First-principles data

Ni2Pd2Au in #47, m/n superlattice, m = 1, n = 1 by r²SCAN -> near-Fermi-level density of states (DOS, window half-width ≈ 0.4 eV) 0.969 states/eV per atom, spin polarisation near the Fermi level -66.49 %, largest on-site spin moment 0.943 Bohr magnetons
Co2Al2Ga in #164 by rMGGAC -> near-Fermi-level density of states (DOS, window half-width ≈ 0.4 eV) 0.742 states/eV per atom
AmI3 in P63/m by PBEsol -> V/N 36.1 A^3/atom
Ti3V3MoFe in #146, m/n superlattice, m = 1, n = 1 by r²SCAN -> V/N 14.4 A^3/atom
MgGeSbAs in #81, m/n superlattice, m = 2, n = 2 by HSE06 -> directional harmonic mean hole mass ⟨1/m_h*⟩⁻¹ 0.174 m_e
Hf4RuRh3 in #38 by r²SCAN -> formation enthalpy -0.90 eV/atom
V2InC in #194 by r²SCAN -> calculated energy band gap 0.00 eV
Ga2Bi2SeS in P2/m, 2 + 2 superlattice by r2SCAN+D3(BJ) -> formation enthalpy -0.41 eV/atom
NbWGa in I4mm by r²SCAN -> formation enthalpy -0.09 eV/atom
RbKCu2C4 in #47, m/n superlattice, m = 2, n = 2 by r²SCAN -> formation enthalpy 0.17 eV/atom
TiNbW2C3 in P2/m, 2 + 2 superlattice by r²SCAN -> average distance d_avg from Ti to the 5 nearest atoms 2.161 Å, average distance d_avg from Nb to the 5 nearest atoms 2.201 Å
Zr3CuAuIn in #123, m/n superlattice, m = 1, n = 1 by LDA -> calculated energy band gap 0.00 eV
V5Cu in #123 by PET-OMAD-S (machine-learned potential) -> formation enthalpy 0.06 eV/atom
Fe3CoPdPt in P2/m, 1 + 1 superlattice by r²SCAN -> net magnetization 1.90 μB/atom
LiHg2InSe2S2 in C2, 1 + 1 superlattice by HSE06 -> calculated energy band gap 1.48 eV
Pd2AlSn in #26, m/n superlattice, m = 1, n = 1 by PBEsol -> formation enthalpy -0.63 eV/atom
LuScNAs in #10, m/n superlattice, m = 1, n = 1 by OFR2 -> near-Fermi-level density of states (DOS, window half-width ≈ 0.4 eV) 0.205 states/eV per atom
Fe3CoPt2 in #10 by r²SCAN (remark: doubtful: it includes the strain energy of another functional's geometry) -> formation enthalpy -0.23 eV/atom
SnZnS2, 2D form, two stacked monolayers, same orientation, sulfur over hollow sites by HISS (remark: doubtful) -> WF 3.20 eV
HfZrTi2Te8 in P21/m, 2 + 2 superlattice by OFR2 -> calculated energy band gap 0.00 eV
Cr3Mo3Ge2 in R32, 1 + 1 superlattice by r2SCAN+rVV10 -> calculated energy band gap 0.00 eV
CaMgLa2Ga8 in #115, m/n superlattice, m = 2, n = 2 by rev-vdW-DF2 -> near-Fermi-level density of states (DOS, window half-width ≈ 0.4 eV) 0.537 states/eV per atom
AgAlS2 in #156 by PBEsol -> directional harmonic mean hole mass ⟨1/m_h*⟩⁻¹ 0.692 m_e
PtGeSe in #198 by HSE06 -> calculated energy band gap 1.14 eV